Computed values

Within PBEsol, LiCaLuF₆ (space group P3, no. 143) (under uniaxial strain of +0.8% in the [11̄00] direction) is found to have a mean atomic volume of 11.1 Å³ per atom. VRe (space group Pm3̄m, no. 221) was studied in PET-OMat-S (machine-learned potential), where its mean atomic volume equals 14.0 Å³ per atom. Co₃Cu₃Sn₂ (space group Pm, no. 6) was studied in MACE-MPA-0 (machine-learned potential) (remark: doubtful: it relaxed to a cell whose proportions differ from the given one's by over 8%), where its mean atomic volume equals 13.4 Å³ per atom. TiNiZn₅ (space group P4/mmm, no. 123) ((001)-plane biaxial strain: +0.8%) was studied in SevenNet-l3i5 (machine-learned potential), where its mean atomic volume equals 15.4 Å³ per atom. Within PET-OMAD-S (machine-learned potential), K₂N₂Cl (space group C2/m, no. 12) (under uniaxial strain of +1.5% in the [100] direction) is found to have a mean atomic volume of 23.5 Å³ per atom. Au2CuSn (space group P4/mmm) was studied in LDA, where its mean atomic volume equals 16.6 Å³ per atom. ordered Hf₀.₅Ti₀.₅MoO₅ (space group P1̄, no. 2) (under uniaxial strain of +2.4% in the [001] direction) was studied in SevenNet-l3i5 (machine-learned potential), where its mean atomic volume equals 16.7 Å³ per atom. Within MACE-MPA-0 (machine-learned potential), Ir5Zn3 (space group Cmmm) is found to have a mean atomic volume of 14.3 Å³ per atom.